DFT results

Formula; System; Method; Remark; Result
Ni(CO)₄* → Ni(CO)₃* + CO* on I-precovered (4.3 nm⁻²) Ni/Si-terminated NiSi(111); cell cross-section 1.16 nm^2; harmonic transition-state theory on RPBE//rev-vdW-DF2; "may be too fast, as any rise to the separated fragments isn't counted; the reactant is unbound in this method, so this means little"; "log10 of the forward rate constant in s⁻¹ (200 °C) -11.9; log10 of the forward rate constant in s⁻¹ (300 °C) -8.3; log10 of the forward rate constant in s⁻¹ (400 °C) -5.7"
HCHO* → CH₂* + O* on Ru(0001) already carrying 5.9 × 10¹⁴ CH₃/cm²; cell cross-section 1.02 nm^2; harmonic transition-state theory on RPBE//rev-vdW-DF2; -; "log10 of the forward rate constant in s⁻¹ (200 °C) 6.4; log10 of the forward rate constant in s⁻¹ (300 °C) 7.7; log10 of the forward rate constant in s⁻¹ (400 °C) 8.6; log10 of the backward rate constant in s⁻¹ (300 °C, per site at unit coverages) -1.0"
the reaction Rh(Me-amd)(CO)2* → Rh(CH3NC(CH3)NCH2)(CO)2* + H* on Rh(111) precovered with 10.2 H per nm²; 1.57 nm² cell, Me-amd: N,N'-dimethylacetamidinate; harmonic transition-state theory on rev-vdW-DF2; "this method missed its lab check on clean surfaces' barriers; a ligand is bound by another atom than usual; may be too fast, as any rise to the separated fragments isn't counted"; "log10 of the forward rate constant in s⁻¹ (200 °C) 7.9; log10 of the forward rate constant in s⁻¹ (300 °C) 9.1; log10 of the forward rate constant in s⁻¹ (400 °C) 10.0"
the reaction Cu(P(CH3)3)(Cp)* → Cu(Cp)* + P(CH3)3* on Al-terminated θ-CuAl2(001) precovered with 6.6 CH3 per nm²; 1.83 nm² cell; harmonic transition-state theory on RPBE//rev-vdW-DF2; "the surface itself rearranges; the layer rearranges into a higher form than its reference, and a lower one may exist; may be too fast, as any rise to the separated fragments isn't counted; the reactant is unbound in this method, so this means little"; "log10 of the forward rate constant in s⁻¹ (200 °C) -14.7; log10 of the forward rate constant in s⁻¹ (300 °C) -10.1; log10 of the forward rate constant in s⁻¹ (400 °C) -6.9"